Computed values

- CoCu in Imma: MEAM (force field) compression modulus 180 GPa
- cubic aluminum nitride (AlN) in F-43m: optB88-vdW compression modulus 189 GPa; vs expt.: AlN (wurtzite, P63mc): bulk modulus = 211 GPa
- InGa3N4 in P3m1: DFT (r2SCAN) compression modulus 176 GPa
- low quartz (silica): BKS (force field) compression modulus 41 GPa; vs expt.: bulk modulus = 37 GPa (quartz, 298 K)
- rhombohedral TaZrC2 in R-3m: DFT (PBEsol) compression modulus 289 GPa
- zinc-blende AlP in F-43m: GFN1-xTB (tight binding) compression modulus 70 GPa; vs expt.: bulk modulus = 95 GPa
- Cu in Fm-3m: DFT (PBEsol) compression modulus 170 GPa; vs expt.: bulk modulus = 137.8 GPa
- TiIr3O8 in Cmmm: SevenNet-0 (machine-learned potential) compression modulus 246 GPa
- hexagonal Be2Hf2AlSb in P-6m2: PET-OMAD-S (machine-learned potential) compression modulus 112 GPa
- monoclinic Mg4CdCuO6 in P2/m: PET-OMat-S (machine-learned potential) compression modulus 135 GPa
- orthorhombic InGa2N3 in Imm2: MACE-MPA-0+D3(BJ) (machine-learned potential) compression modulus 147 GPa
- Mg2AlVO6 in Cc: PET-OMat-S (machine-learned potential) compression modulus 104 GPa
- Ti3Mo3Co7 in R3m: MACE-MPA-0 (machine-learned potential) compression modulus 186 GPa
- trigonal SnSi3C2Ge2 in P3m1: MACE-MPA-0 (machine-learned potential) compression modulus 84 GPa
- L12 NiPd3: DFT (PBE) compression modulus 169 GPa
- Janus PtSSe: DFT (LDA) compression modulus 82 GPa
- rhombohedral Sc2InGaS6 in R3: DFT (PBEsol) compression modulus 85 GPa
- monoclinic Ni2Cu3Al3 in C2/m: EAM (force field) (remark: doubtful: it relaxed to a cell whose proportions differ from the given one's by over 8%) compression modulus 84 GPa
- NiPd in P-6m2: MACE-MPA-0 (machine-learned potential) compression modulus 169 GPa
- orthorhombic SnBi2Se4 in Cmme: PET-MAD-S 1.6 (machine-learned potential) compression modulus 48 GPa
- cubic NaAlGe in F-43m: DFT (LDA) compression modulus 52 GPa
- rhombohedral Pb2NCl in R-3m: PET-OMAD-S (machine-learned potential) compression modulus 58 GPa
- rhombohedral Cd2SSe in R-3m: DFT (PBE) compression modulus 66 GPa
- rhombohedral Ga4As3 in R-3m: PET-OMat-S (machine-learned potential) compression modulus 53 GPa
- orthorhombic HfTa2TiSi4 in Pmmm: PET-OMat-S (machine-learned potential) compression modulus 152 GPa
- tetragonal Au4Al5In3 in P-42m: PET-OMat-S (machine-learned potential) compression modulus 81 GPa
- rhombohedral SnAl4 in R-3m: PET-OMat-S (machine-learned potential) compression modulus 58 GPa
- monoclinic Ag2BiSbS4 in C2/m: PET-OMat-S+D3(BJ) (machine-learned potential) compression modulus 72 GPa
- hexagonal indium phosphide (InP) in P6_3mc, on the lattice of InAs: PET-OMat-S+D3(BJ) (machine-learned potential) compression modulus 34 GPa; vs expt.: unstrained InP (cubic, F-43m): bulk modulus = 71 GPa
- tetragonal gallium tantalate (GaTaO4) in I4_1/amd: DFT (r2SCAN) compression modulus 258 GPa
- trigonal SnGePb4 in P3m1: PET-MAD-S 1.6 (machine-learned potential) compression modulus 38 GPa
- trigonal HfMo5N6 in P-31m: MACE-MPA-0 (machine-learned potential) compression modulus 374 GPa